| Compound | Space group | Case | Theory | Remark | Result | observed |
|---|---|---|---|---|---|---|
| orthorhombic Hf₃NbO₈ | #25 | - | DFT (PBE) | doubtful: it includes the strain energy of another functional's geometry | formation energy -3.20 eV/atom | - |
| Y5GaN6 | P-6m2 | - | DFT (r2SCAN) | - | lowest optical phonon at the zone centre (negative if imaginary) 76.73 cm⁻¹ | - |
| trigonal ScYN₂ | #156 | - | MS2 | - | formation energy -1.74 eV/atom | - |
| SnS | - | sheet | optB86b-vdW | - | mean electron effective mass 0.87 m_e | - |
| SrCaF4 | P4/mmm | - | GW (G₀W₀@PBE) | - | calculated band gap 10.31 eV | - |
| B2 ZrRu | - | +1.2% biaxial strain in the (001) plane | DFT (PBEsol) | - | density 9.310 g/cm³; mean distance to the nearest neighbour 2.814 Å; shortest distance from Ru to its first shell of neighbours 2.814 Å; longest distance from Ru to its first shell of neighbours 2.814 Å; strain normal to the (001) plane -0.787 % | - |
| MgSn3O4 | P4mm | - | DFT-LDA | - | volume 16.8 Å³/atom | - |
| tetragonal Zn₄GeSiO₈ | #82 | - | DFT (PBEsol) | doubtful | hole mass (harmonic mean over directions) 2.782 m_e | - |
| trigonal CoPt₂Al | #156 | at 10 GPa | DFT (PBEsol) | - | density of states within about 0.2 eV of the Fermi level 0.967 states/eV per atom; mean Fermi velocity 3.102 10⁵ m/s; spin polarisation near the Fermi level -40.17 %; largest spin moment on one atom 1.130 μB | - |
| Hg3Zn3SeTe5 | P3m1 | +1.5% biaxial strain in the (0001) plane | DFT (r2SCAN) | - | volume 31.6 Å³/atom | - |
| tetragonal PbTiO₃ | - | - | DFT (PBEsol) | without LO-TO splitting | highest zone-center phonon frequency 656 cm-1 | highest zone-centre phonon = 794 cm⁻¹ (tetragonal, single crystal, A1(LO3) mode, Raman) |
| monoclinic NbPtSe₂Te₂ | #6 | - | rev-vdW-DF2 | - | formation energy -0.39 eV/atom | - |